amorphous HfO2 with 6.7 OH per nm², then modified (added HCl: 6.7 per nm²), recoil ejection of H3O from the surface, kick along the outward normal to the group H3O as a whole, which has no covalent bonds to the surface and whose O lies 0.41 Å below the highest atom, 1.19 nm² cell at 0 K, one trajectory after a recoil of 3.361 eV, the departing fragment being the kicked atoms with any ligands that hung on them, less any that have broken away; r²SCAN molecular dynamics (remark: may be off, as the trajectory didn't conserve energy well; a learned potential made the glass); sphere-integrated spin magnetization of the escaping fragment at 102.64 fs: 0.00 Bohr magnetons; sphere-integrated spin magnetization of the escaping fragment at 126.38 fs: 0.00 Bohr magnetons